amorphous InGaZnO4 with a surface OH density of 6.9 nm⁻², band of the Ga-O stretch of O bonded to Ga and Si (one mode per cell) at the reacting site after the step O-SiH3* + H2O → O-SiH2(OH)* + H2 (earlier: SiH3(NiPr2) binds at O-H and loses NiPr2 as HNiPr2), 1.2 nm² cell; DFT (PBEsol) (remark: one small patch, and a learned potential made the glass; the product may have lower forms); d_avg of the bonds involved in the stretching mode 1.799 angstrom
low-cristobalite SiO2(101) (single-silanol coverage: 4.9 nm⁻²), band of the O-C stretch of CH2 bonded to C and O (mixed with the C-C stretch of CH3 bonded to C; the 3rd highest in wavenumber of 3 such; one mode per cell) at the reacting site after the step O-H* + Hf(OEt)4 → O-Hf(OEt)3* + EtOH, 1.6 nm² cell; r2SCAN+rVV10 (remark: the product may have lower forms); d_avg of the bonds involved in the stretching mode 1.420 angstrom; longitudinal Cartesian force constant between the bonded atoms 18.9 eV/Å²; fraction of the band's vibrational character from the assigned motion 48 %